First-principles data

Crystal & Space group & System & Method & Remark & Workfunction [eV] \\
\hline
La2Ni2Ga & Cmmm & (100) surface, 5.9 Å film & optB88-vdW & - & 2.9 \\
La2IrAg & R-3m & (10-10) surface, 12.1 Å film & DFT-HSE06 & doubtful: the cells may differ in a second way, such as a distortion that only some of them made, so their differences needn't come from the stated change & 2.7 \\
orthorhombic CaRh2B2 & No. 70 & (0 1 0) surface, 9.2 Å slab & DFT-PBEsol & - & 4.3 \\
rhombohedral Co2PtNi2 & No. 166 & (10-11) surface, 6.7 Å slab & DFT (LDA) & - & 5.0 \\
rhombohedral Sc2InS & No. 166 & (11-20) surface, 5.3 Å slab & DFT-PBEsol & - & 3.3 \\
Ir3Ni & - & (100) film, about 8 Å thick, with Ru for the outermost Ir & DFT-PBEsol & - & 5.1 \\
monoclinic NbW4 & No. 12 & (1 0 0) surface, 6.5 Å slab & DFT-HSE06 & - & 4.3 \\
orthorhombic CaPdAs2 & No. 63 & (0 0 1) surface, 4.6 Å slab & DFT-r2SCAN & - & 4.3 \\
trigonal Nb3W2Mo4 & No. 164 & (10-10) surface, 15.5 Å slab & DFT-r2SCAN & - & 3.9 \\
trigonal Y3C2 & No. 164 & (11-20) surface, 5.4 Å slab & SG4 & - & 2.5 \\
tetragonal Hf2Ir & No. 139 & (0 0 1) surface, 5.2 Å slab & MVS & doubtful & 3.7 \\
orthorhombic VW2Si6 & No. 21 & (0 0 1) surface, 6.4 Å slab & r²SCAN+SOC & - & 4.3 \\
hexagonal LaIr & No. 194 & (10-10) surface, 3.8 Å slab & TM & - & 2.3 \\
tetragonal TiNi4Al5 & No. 123 & (1 1 0) surface, 4.0 Å slab & DFT-r2SCAN & - & 4.6 \\
SrY4Se5 & C2/m & (110) surface, 7.7 Å film & DFT-r2SCAN & - & 3.3 \\
TiVO4 & - & thin film exposing the (110) face, ~14 Å slab cut parallel to the {112} planes of the tetragonal parent structure & DFT-PBEsol & - & 5.1 \\
tetragonal MoMn2Al & No. 123 & (1 1 0) surface, 6.2 Å slab & DFT-PBEsol & doubtful & 4.8 \\
CaLa2P & - & (11-20) film, about 8 Å thick (on the ordered crystal's own axes), with Ba for the outermost Ca & DFT-PBEsol & - & 2.6 \\
TiTaSn & I4/mmm & (001) surface, 14.6 Å film & DFT-PBEsol & - & 4.1 \\
tetragonal AgCu3 & No. 123 & (1 1 0) surface, 9.5 Å slab & r²SCAN+SOC & - & 4.4 \\
tetragonal Ta4NbW & No. 123 & (1 0 1) surface, 9.3 Å slab & DFT-PBEsol & - & 3.9 \\
hexagonal TaMo2CN2 & No. 187 & (11-20) surface, 7.2 Å slab & GAM & - & 4.3 \\
tetragonal Ta4Ir & No. 87 & (1 0 0) surface, 10.7 Å slab & optB86b-vdW & - & 4.0 \\
tetragonal Ca4ZnAl & No. 123 & (1 1 0) surface, 7.8 Å slab & DFT (LDA) & - & 3.2 \\
orthorhombic HfZrSn & No. 62 & (1 0 0) surface, 11.7 Å slab & r²SCAN+SOC & - & 3.7 \\
orthorhombic Pd3S & No. 63 & (1 0 0) surface, 11.0 Å slab & DFT-PBEsol & - & 4.3 \\
monoclinic Pt8PdCu2 & No. 12 & (1 0 0) surface, 13.4 Å slab & r²SCAN+rVV10 & - & 5.2 \\
MgHf2Ni2 & P4/mbm & (100) surface, 3.6 Å film & DFT-PBEsol & - & 3.7 \\
Zr2SSe3 & - & As(Se) defect (site 3 of 3) in a sheet, 1 out of 18 & DFT-HSE06 & doubtful: the k-mesh, or the interpolation on it, may be too coarse & 6.1 \\
tetragonal Y3ScAg2 & No. 123 & (1 0 1) surface, 13.6 Å slab & DFT (LDA) & - & 2.9 \\
hexagonal americium(III) chloride & No. 176 & (0001) surface, 6.2 Å slab & DFT-PBEsol & doubtful & 6.1 \\
Sc2CoGa & - & thin film exposing the (110) face, slab thickness of about 9 Å & DFT-r2SCAN & not the ground state; doubtful & 3.7 \\